DFT results

At the PET-OMat-S (machine-learned potential) level, rhombohedral Cd2Mn3Te5 [R3m, no. 160] (remark: not the ground state) shows a minimum optical phonon frequency ω_min at the Γ point (imaginary modes negative) of 20.17 cm^-1.

As measured, GaSe (hexagonal, P63/mmc) has an electron mass of 0.5 m_e (in the basal plane). According to rev-vdW-DF2, 4H-GaSe has an effective mass of electrons of 0.10 m_0.

According to PBEsol, hexagonal MgCo6Si6 [P6/mmm, no. 191] has a calculated density of 6.032 g/cm3, a mean nearest-neighbour distance of 2.338 angstrom, a lattice parameter along the a axis of 4.846 angstrom, a lattice parameter c of 7.398 angstrom and a mean interatomic distance between silicon and its 6 nearest neighbouring atoms of 2.375 angstrom.

At the PBE level, the (110) surface of antifluorite Na2Se [Fm-3m, no. 225] (19.4-Å-thick slab) shows an E_surf of 0.34 J/m2.